r2SCAN+rVV10 predicts that glassy Ge37Sb29Se34 (remark: a learned potential made the glass) has a mass density ρm of 5.253 g cm⁻³, a Young's modulus (Y) of 33.5 GPa, a mean number of nearest neighbours of 3.08, a mean bond distance of 2.588 angstrom and a formation energy of -0.0279 eV atom⁻¹. a learned potential gives glassy 58.2SiO2-23.4Al2O3-18.4La2O3 (mol%) a ρ_mass of 3.627 g cm⁻³, a number density of 70.51 atoms/nm³ and an average cation coordination number of 4.891.